First-principles data

Ti4Pd4Au (I4/mmm); r²SCAN; absorptive part of the interband relative permittivity at 0.5 eV 68; absorptive part of the interband relative permittivity at 0.75 eV 44; absorptive part of the interband relative permittivity at 1 eV 38; absorptive part of the interband relative permittivity at 1.25 eV 31; absorptive part of the interband relative permittivity at 1.5 eV 28; absorptive part of the interband relative permittivity at 2 eV 25